pair of neutral Fe and Sn atoms in vacuum, lowest unrestricted SCF solution located by scalar-relativistic MP2 (remark: less sure, as one determinant describes the pair poorly; unlike r2SCAN's) → N↑ − N↓ at 1.2 Å separation 2, N↑ − N↓ at 1.5 Å separation 4, N↑ − N↓ at 1.8 Å separation 6
reaction TaCp(CO)4(g) + 2 SiHCl3(g) + 9/2 H2(g) → TaSi2(s) + 5/2 C2H4(g) + 4 CO(g) + 6 HCl(g) by rev-vdW-DF2 (remark: this method missed its lab check, putting depositions too far uphill) → reaction energy (electronic) 6.96 eV, Gibbs free energy of reaction at 200 °C and 1 bar partial pressure of each gas 3.27 eV, Gibbs free energy of reaction at 300 °C and 1 bar partial pressure of each gas 2.48 eV, Gibbs free energy of reaction at 400 °C and 1 bar partial pressure of each gas 1.72 eV
non-crystalline Ga2O3, Ga atom (bonded to 5 O; to 4 O without the defect; 3.90 Å from the defect) at an O vacancy (charge +2; the missing O was bonded to 3 Ga; nearest metals Ga at 2.1 Å, Ga at 2.4 Å, Ga at 3.0 Å, Ga at 3.2 Å and Ga at 3.5 Å) by HSE06 on r2SCAN geometries (remark: such values missed their lab check; a learned potential made the glass; the structure isn't a minimum in HSE06; includes a lasting rearrangement of the glass) → ⁷¹Ga C_Q 32.6 MHz
amorphous InGaZnO4 of low density (5.53 g/cm³), Ga atom (neighbours O at 1.80, 1.81 and 1.85 Å; nearest metal In at 3.01 Å; 1.34 Å from the defect) at an O vacancy (charge +1; the missing O was bonded to 2 In and 1 Ga; nearest metals Ga at 1.3 Å, In at 1.9 Å, In at 2.7 Å, Ga at 3.3 Å and Zn at 3.6 Å) by HSE06 on r2SCAN geometries (remark: a learned potential made the glass; this form is never the stable one in HSE06) → Ns↑ − Ns↓ in the atom's PAW sphere 0.046 electrons, p-projected spin density integrated over the atomic PAW sphere 0.077 electrons, local d spin magnetization in the PAW sphere 0.015 electrons
H/Ge(100)-(2×1) at 1 ML coverage (one H on each dimerized Ge), band of the Ge-H stretch of GeH bonded to three Ge (one mode per cell) at the reacting site after the step Ge-H* + HfCl4 → Ge-HfCl3* + HCl, 1.3 nm² per periodic cell by rev-vdW-DF2 (remark: the product may have lower forms) → harmonic frequency 1952 cm-1
clean Cu(100), ordered monolayer of the amine C8H19N (R-NH2 → RNH2*, R = octyl), grafting density 3.94 molecules/nm², 1 per simulation cell by rev-vdW-DF2 (remark: not checked against measurements) → reaction energy per molecule relative to the uncoated surface and gas-phase molecules (negative = favorable) -1.31 eV, reaction energy per unit area relative to the uncoated surface and gas-phase molecules (negative = favorable) -5.2 eV/nm², work function of the surface without the monolayer 4.82 eV
O at the asymmetric 33.6° grain boundary (-2 -13 5)/(-3 -3 2) (Σ33) in bcc Mo, lowest arrangement found, 1.43 solute atoms per nm² by r2SCAN + Landauer transport (remark: this method missed its lab check on pure metals' clean boundaries) → excess specific resistance relative to the clean boundary 0.096 fΩ m², specific resistance 0.934 fΩ m², mean reflection coefficient for electrons arriving from the (-2 -13 5) grain 53.5 %, mean reflection coefficient for electrons arriving from the (-3 -3 2) grain 52.8 %, Landauer conductance divided by cross-sectional area 0.5689 ×10¹⁵ S/m²
metathesis reaction RhCl3 + Zn(C2H5)2 → Rh(C2H5)Cl2 + Zn(C2H5)Cl in the gas phase by ωB97X-D3(BJ) → newly formed Zn–Cl bond distance in product 2 2.11 Å, Mayer bond order of the new Zn-Cl bond in the second product 1.02, q_Hirshfeld(Zn) in product 2 0.50 e
decomposition of adsorbed SiBr3N(CH3)2 to adsorbed SiBr2N(CH3)2 and adsorbed Br on the silicon-terminated (10-11) face of hexagonal MoSi2 by harmonic transition-state theory on r2SCAN+rVV10//rev-vdW-DF2 (remark: the same calculation in rev-vdW-DF2 missed its lab check on barriers; the saddle is mainly another motion than the bond's breaking) → log10 of the forward rate constant in s⁻¹ at 200 °C 4.5, log10 of the forward rate constant in s⁻¹ at 300 °C 5.7, log10 of the forward rate constant in s⁻¹ at 400 °C 6.6, reactive sticking coefficient at 300 °C (log10) -6.3
SiH2(SiH3)-SiH3(aq), unreacted, with the bond to be attacked shown as a dash by B3LYP-D4/C-PCM → silicon–silicon separation along the bond to the leaving group 2.348 Å
wurtzite-type AlN with calcium substituted on 16.7% and silicon on 16.7% of the cation sites, unstressed, disorder represented by a single Al32Ca8Si8N48 quasirandom cell by LDA (remark: the same calculation in r2SCAN+rVV10 missed its lab check; functionals disagree widely) → square of the thickness-mode electromechanical coupling factor kt 5.8 %
reactant-side complex (gas-phase insertion, TaI5 + SiF2 → Ta(SiF2I)I4), singlet state by r2SCAN-D4//ωB97X-D3(BJ) (remark: not checked against measurements) → relative enthalpy ΔH at 298 K (isolated reactants taken as zero) -39.5 kJ/mol